Simulation summary

Calculations on the orthorhombic Cu2 O1 (110) surface (Cmcm) (slab thickness = 13.1 Å) with SOGGA yield a CBM depth below vacuum of 4.72 eV. Experimentally, Cu2 O1 (cuprite, Pn-3m) has an electron affinity of 3.1 eV (300 K, approximate). With DFT-PBEsol, we obtain for the orthorhombic Bi1 Li9 Sb2 (001) surface (Immm) (slab thickness = 20.8 Å) a CBM depth below vacuum of 3.12 eV. With DFT-r2SCAN, we obtain for the (100) surface of BaGaAlTe4 (P4/nbm) (8.4 Å film) a CBM depth below vacuum of 3.71 eV. Calculations on the (11-20) surface of HgSbP (P3m1) (7.7 Å film) with PBEsol+D3 yield a CBM depth below vacuum of 4.11 eV. Calculations on the rhombohedral Li4 N2 Zn1 (11-20) surface (R-3m) (slab thickness = 9.0 Å) with HSEsol yield a CBM depth below vacuum of 2.32 eV. Calculations on the trigonal Li2 Nb2 S1 Se3 (11-20) surface (P3m1) (slab thickness = 5.2 Å) with DFT-PBEsol yield a CBM depth below vacuum of 4.55 eV. Calculations on the monoclinic Pb3 S4 Sn1 (010) surface (P2_1/m) (slab thickness = 8.3 Å) with DFT-PBEsol yield a CBM depth below vacuum of 3.38 eV. With HISS, we obtain for the (10-10) surface of ScAl5N6 (P31m) (4.8 Å film) a CBM depth below vacuum of 2.73 eV. With HISS, we obtain for a sheet of ZrTiSnS6 (R3) (2 layers) (remark: doubtful: the cells may differ in a second way, such as a distortion that only some of them made, so their differences needn't come from the stated change) a CBM depth below vacuum of 5.86 eV. With DFT-HSE06, we obtain for an isolated sheet of tetragonal Cl1 Fe1 O4 W1 (P4/nmm) (1-layer slab) (remark: not the ground state) a CBM depth below vacuum of 5.83 eV. Calculations on neutral V_Pt in a sheet of Ge2 Pt1 S2 Te2 (35-atom supercell) with DFT-r2SCAN yield a CBM depth below vacuum of 5.37 eV. With DFT-HSE06, we obtain for the tetragonal C2 Cu1 Rb1 (110) surface (P4/mmm) (slab thickness = 6.3 Å) a CBM depth below vacuum of 1.89 eV. With DFT-PBEsol, we obtain for the (001) surface of K2MgH4 (I4/mmm) (13.4 Å film) a CBM depth below vacuum of 0.69 eV. Calculations on a (10-11) slab of Ge2 O6 Zr1 (around 12 Å in thickness, indices relative to the ordered structure's axes, outermost O exchanged for Se) with DFT-HSE06 yield a CBM depth below vacuum of 3.31 eV. With DFT-r2SCAN, we obtain for the tetragonal Be1 S5 Zn4 (100) surface (I-4m2) (slab thickness = 7.4 Å) a CBM depth below vacuum of 3.01 eV. Calculations on the (010) surface of SiGe2N4 (P21/m) (6.0 Å film) with optB86b-vdW yield a CBM depth below vacuum of 4.92 eV. Calculations on Bi_Sn in a sheet of Ge1 S2 Se4 Sn2 (7.14% Bi doping) with DFT-r2SCAN yield a CBM depth below vacuum of 6.07 eV. Calculations on the tetragonal Ag1 Cl1 (100) surface (P4_2/mnm) (slab thickness = 7.1 Å) with PBEsol+D3(BJ) yield a CBM depth below vacuum of 4.50 eV. In experiments on Ag1 Cl1 (Fm-3m), the electron affinity is 3 eV. Calculations on the trigonal Ba2 S3 Sr1 (10-10) surface (P-3m1) (slab thickness = 3.8 Å) with DFT (LDA) yield a CBM depth below vacuum of 2.37 eV. Calculations on the orthorhombic Au1 S4 V2 (110) surface (Imm2) (slab thickness = 12.3 Å) with HSE12s yield a CBM depth below vacuum of 4.75 eV. With DFT-HSE06, we obtain for the trigonal Ba1 O6 Ru2 (11-20) surface (P-31m) (slab thickness = 5.3 Å) (remark: doubtful: this k-mesh is coarse for a metal) a CBM depth below vacuum of 4.88 eV. With DFT-PBEsol, we obtain for a (010) film of Ca2VO4 (about 14 Å thick (on the ordered crystal's own axes), with Mg for the outermost Ca) a CBM depth below vacuum of 3.49 eV. Calculations on the tetragonal Al2 Bi1 Sb1 (110) surface (I-42d) (slab thickness = 4.4 Å) with r²SCAN+rVV10 yield a CBM depth below vacuum of 3.60 eV. With DFT-HSE06, we obtain for the tetragonal Al1 Na1 Po2 (101) surface (I4/mcm) (slab thickness = 8.0 Å) a CBM depth below vacuum of 3.30 eV. Calculations on the monoclinic Pb1 Se5 Sn4 (100) surface (C2/m) (slab thickness = 18.3 Å) with DFT-r2SCAN (remark: doubtful: the cells may differ in a second way, such as a distortion that only some of them made, so their differences needn't come from the stated change) yield a CBM depth below vacuum of 4.42 eV. Calculations on the tetragonal Be2 P4 Si1 Sn1 (100) surface (I-4) (slab thickness = 13.1 Å) with DFT (LDA) yield a CBM depth below vacuum of 4.96 eV. Calculations on a (110) slab of S3 Ta2 (approximately 11 Å thick, with V on the outermost Ta sites) with DFT-PBEsol yield a CBM depth below vacuum of 3.51 eV. Calculations on the (100) surface of Cs2SCl4Br2 (I4/mmm) (11.1 Å film) with r²SCAN+D3(BJ)+SOC yield a CBM depth below vacuum of 4.49 eV. With mBEEF, we obtain for a (010) film of Al2BAs3 (about 11 Å thick (on the ordered crystal's own axes)) a CBM depth below vacuum of 4.03 eV. With N12-SX, we obtain for a sheet of HfTiSnS6 (R3) (1 layer) (remark: doubtful) a CBM depth below vacuum of 5.70 eV. Calculations on the tetragonal Cs1 Nb1 Te4 Tl2 (001) surface (I-42m) (slab thickness = 9.0 Å) with DFT (LDA) yield a CBM depth below vacuum of 3.60 eV. Calculations on the orthorhombic N3 W1 Y1 (100) surface (Ama2) (slab thickness = 3.7 Å) with TM yield a CBM depth below vacuum of 2.79 eV.